Calculations on the reaction Sc(MeCp)3* → Sc(cyclo[C(CH2)CHCHCHCH])(MeCp)2* + H* on Sc/Si-terminated ScSi(010) (axes c < a < b) with rev-vdW-DF2 (remark: this method puts whole depositions too far uphill; an adsorbed state has a lower form, perhaps behind a barrier; an adsorbate's ring lies on the surface, and has nearly left its metal) yield a reaction energy for separately adsorbed reactants and products of -1.11 eV.
Calculations on Na incorporated on the Zn sublattice in Mg1 Se2 Zn1 in P-4m2, No. 115 (ordered phase of the alloy, optimal growth conditions for incorporation, chemical potentials of -1.92 eV (Na) and -1.59 eV (Zn) relative to their elemental references) with r2SCAN+rVV10 with HSE06 band edges (remark: not checked against measurements) yield a defect formation energy of the +1 charge state for E_F at the valence band edge of 1.63 eV, a defect formation energy of the 0 charge state for E_F at the valence band edge of 1.31 eV, a defect formation energy of the -1 charge state for E_F at the valence band edge of 1.98 eV and an energy of defect formation with the Fermi level at the gap centre of 0.51 eV.
Calculations on gaseous IrO2(OH)2 (name: dihydroxodioxoiridium) with G0W0@ωB97X-D3(BJ)//ωB97X-D3(BJ) (remark: not checked against measurements) yield a vertical ionization energy from occupied level 19 (counted from the HOMO, degenerate levels as one) of 31.3 eV and a vertical ionization energy from occupied level 20 (counted from the HOMO, degenerate levels as one) of 32.0 eV.
With rev-vdW-DF2, we obtain for the reaction H2* → 2 H* on Al-terminated θ-CuAl2(001) precovered with 21.9 H per nm² (slab cell with a surface area of 1.46 nm²) (remark: this method missed its lab check on clean surfaces' barriers; a stray imaginary mode, so a lower structure may lie near; the surface itself rearranges; the layer rearranges into a higher form than its reference, and a lower one may exist) a forward activation barrier from the adsorbed reactant of 1.38 eV.
Calculations on intact adsorbed aniline on fluorinated wurtzite ZnO(10-10), with 11.9 F per nm² (coverage 0.75 per nm²) with r2SCAN on r2SCAN+rVV10 geometries (remark: the surface is metastable, as it has a lower form; a bond of the surface opens) yield a change in vacuum level on adsorption (after minus before) of -1.28 eV.
With r2SCAN on HSE06 geometries, we obtain for Sc on Mg's site next to Sc on Mg's site in MgO in Fm-3m (charge 0, spin 1, about D2h symmetry, nucleus: O with 6 Mg at 2.08 to 2.11 Å, 4.7 Å from the atom with the most spin, mean of 2 alike) a ¹⁷O C_Q of 0.58 MHz and a spin density integrated over the atom's Voronoi cell of 0.001 electrons.
Calculations on the ligand transfer F* + SOCl2 → Cl* + SOFCl, which hands Cl to a top Si atom (originally bonded to 3 O and 1 F) on amorphous SiO2 with 4.1 F per nm² (1.45 nm² cell) with transition-state theory on rev-vdW-DF2//r2SCAN+rVV10 (remark: r2SCAN+rVV10 missed its lab check on barriers; one patch of a glass that a learned potential made; the surface is metastable, as it has a lower form) yield a lg(r/s⁻¹) per free surface site at 150 °C, starting from the gas at a pressure of 1 Torr of -20.5, a lg(r/s⁻¹) per free surface site at 250 °C, starting from the gas at a pressure of 1 Torr of -16.4, a lg(r/s⁻¹) per free surface site at 350 °C, starting from the gas at a pressure of 1 Torr of -13.6, a log10 of the unimolecular rate constant in s⁻¹ at 150 °C, adsorbed state to transition state of -13.5, a log10 of the unimolecular rate constant in s⁻¹ at 250 °C, adsorbed state to transition state of -8.6 and a log10 of the unimolecular rate constant in s⁻¹ at 350 °C, adsorbed state to transition state of -5.3.
With r²SCAN, we obtain for an O atom (bonded to 1 Ga and 2 Zn; 2.79 Å from the defect) at an O vacancy holding one H (charge -1; as H on metal; the missing O was bonded to 1 Ga and 2 Zn; nearest metals Zn at 1.5 Å, Ga at 1.6 Å, Zn at 1.9 Å, Ga at 3.2 Å and Zn at 3.2 Å) in amorphous Ga-Zn-O with Ga:Zn = 1:2 (remark: not checked against measurements; a learned potential made the glass; metals trap two of the electrons, and in HSE06 such forms are almost never as stable as charge +1; without the cell's charged background, about 0.2 eV higher per unit of positive charge; with the core hole its sign may differ) an initial-state contribution to the O 1s binding energy shift from the average over O atoms in the defect-free film of -0.79 eV and an O 1s binding energy shift without final-state effects, relative to the same atom in the absence of the defect of 0.01 eV.